DFT results

- Li2CaSnTe2Se2 (space group Fmm2): TM hole effective mass (harmonic mean over directions) 0.579 m_e
- Be₂CuAlS₄ (space group I-42m): r2SCAN (remark: doubtful) hole effective mass (harmonic mean over directions) 0.839 m_e